{"compound": "amorphous InGaZnO4", "system": "In atom (bonded to 6 O; 3.07 Å from the defect) at interstitial H (charge -1; as a hydroxyl; nearest metals Ga at 2.5 Å, In at 2.6 Å, Zn at 2.8 Å, Zn at 2.9 Å and In at 3.1 Å)", "method": "r2SCAN", "remark": "not checked against measurements; a learned potential made the glass; it may ionize in a larger cell; metals trap two of the electrons, and in HSE06 such forms are almost never as stable as charge +1; without the cell's charged background, about 0.2 eV higher per unit of positive charge; with the core hole its sign may differ", "initial-state In 1s core-level binding energy shift relative to the In average in the defect-free film [eV]": -0.04, "In 1s binding energy shift in the initial-state approximation, relative to the same atom without the defect [eV]": 0.15}